Calculated properties

amorphous SiO$_2$ on an amorphous InGaZnO$_4$ substrate, Zn atom (bonded to 4 O at 1.95 to 2.19 Å and 1 Cl at 2.38 Å; bonded to the added Cl; 2.2 Å into the amorphous InGaZnO4 from the interface) at an O vacancy with added Cl (charge +1; 3.3 Å into the amorphous InGaZnO4 from the interface) in a stack
functional: HSE
remark: one small model of the interface; includes a wider rearrangement of the stack
ground-state intrinsic atomic orbital (IAO) charge on the zinc atom: 1.51 e